{"compound": "tetragonal Co1 Mo4 Nb6 Ru1", "space_group": "I4/mmm", "method": "SCAN+rVV10", "remark": "doubtful: it includes the strain energy of another functional's geometry", "enthalpy of mixing ΔH_mix from the P4/mmm end members Nb₃Mo₂Co and Nb₃Mo₂Ru [meV per atom]": -29.74}